{"formula": "Sr2MgCd3", "sg": "Cm", "case": "on the lattice of Sr2MgAl3", "xc": "r²SCAN", "bulk modulus B0 [GPa]": 48}
{"formula": "Mn4PtPdNi2", "sg": "#65", "case": "at 10 GPa", "xc": "r²SCAN", "calculated energy band gap [eV]": 0.00}
{"formula": "RuCoIr6", "sg": "#123", "case": "at 5 GPa", "xc": "r²SCAN", "V/N [Å³ per atom]": 13.6}
{"formula": "NpCuSbO", "sg": "#129", "xc": "r²SCAN", "net magnetic moment μ [μ_B/atom]": 0.87}
{"formula": "Sc3Sn", "sg": "#221", "xc": "SevenNet-0 (machine-learned potential)", "modulus of rigidity (Hill average) [GPa]": 12.73, "Young's modulus E in the Hill approximation [GPa]": 35.97, "C11 [GPa]": 81.36, "C12 [GPa]": 62.88, "C44 [GPa]": 15.78, "Poisson's ratio (Hill)": 0.413}
{"formula": "ordered CdS0.75Se0.25", "sg": "#7", "xc": "PBEsol", "V/N [Å³ per atom]": 25.6}
{"formula": "Pd3CoPtNi7", "sg": "#25", "xc": "PBEsol", "net magnetic moment μ [μ_B/atom]": 0.67}
{"formula": "WTiCo8Al2", "sg": "P3m1", "xc": "PBEsol", "ΔHf [eV/atom]": -0.21}